formula & case & method & remark & distance from Hf to its nearest bonded O neighbour [angstrom] & max. Hf-O bond distance [angstrom] & Hf–N bond length to the adsorbate [angstrom] \\
\hline
clean m-HfO$_{2}$(001) & surface Hf atom (bonded to 4 O, and to N of the adsorbate; 0.8 Å below the adsorbate-free surface's top heavy atom) beside reacted SiMe3(NHSiMe3) (split into C3H10NSi (on Hf) and C3H9Si (on O)), 0.95 nm⁻² coverage & r2SCAN+rVV10 & the surface is metastable, as it has a lower form; other products may be lower & 1.91 & 2.13 & 2.21 \\